formula & space group & system & experimental value & functional & calculated electronic band gap [eV] \\
\hline
C6Al2Cl10N2Se4 & P-1, #2 & - & - & HSE06+D3(BJ) & 1.17 \\
niobium(II) sulfide (NbS) & P-6m2, #187 & (0001) plane strained biaxially by +0.75% & - & SG4 & 0.00 \\
Pt3Hf2 & Cmcm, #63 & at the lattice parameters of Ti2Pt3 & - & SOGGA & 0.00 \\
CuAgIr4 & Amm2, #38 & +1.2% [010] uniaxial strain & - & HSE & 0.00 \\
Ca2Ti2SnO8 & C2/m & +3% uniaxial strain along [001] & - & r2SCAN+D3(BJ)-ATM & 3.41 \\
TaCs2OBr5 & I4mm, #107 & - & - & DD-RSH-CAM & 4.69 \\
Ir6TaHf2Sc3 & Cmmm, #65 & - & - & BEEF-vdW & 0.00 \\
Al7P4Sb3 & R3, #146 & (11-20) plane strained biaxially by -1% & - & HSE & 1.77 \\
Sc3VIr4 & R-3m & - & - & DFT-LDA & 0.00 \\
MnMg3O4 & Cmmm, #65 & at the lattice parameters of Mg3CuO4 & - & HSE & 3.56 \\
Al2GaP3 & Cc, #9 & +2% [100] uniaxial strain & - & PBEsol+D3(BJ) & 1.36 \\
GaCdPTe & R3m, #160 & - & - & HSE03 & 0.00 \\
TiNaSe4 & P21/c, #14 & (010) plane strained biaxially by +3% & - & DSH & 2.12 \\
CaFeNiSi2 & F222 & - & - & r²SCAN & 0.00 \\
kotulskite (palladium monotelluride) & - & +0.75% [1-100]/[0001] shear strain & unstrained PdTe (NiAs type, P63/mmc): band gap 0 eV (a metal, no gap) & r2SCAN+SOC & 0.00 \\
GaZnTi6 & Pm-3, #200 & - & - & r²SCAN & 0.00 \\
Zr3Pb2CaO9 & Cmmm, #65 & at 4.5 GPa & - & HSE & 4.19 \\
Sr4Hf3O10 & I4/mmm & +0.5% biaxial strain in the (110) plane & - & r²SCAN & 4.29 \\
ZnMgPb2Se4 & Pmmm, #47 & - & - & HSEsol & 0.00 \\
GaNiCoTa & F-43m, #216 & at the lattice parameters of TaCoNiAl & - & MS2 & 0.00 \\
KPtF3 & Pm-3m & - & - & HSE & 0.00 \\
MgPbS2 & P3m1, #156 & - & - & GW (G0W0@PBEsol) & 1.88 \\
orthorhombic lutetium nickelate & - & +6.75% [010]/[100] shear strain & - & HSE & 0.00 \\
C8H26Al2N4 & P-1, #2 & - & - & HSE06+D3 & 5.00 \\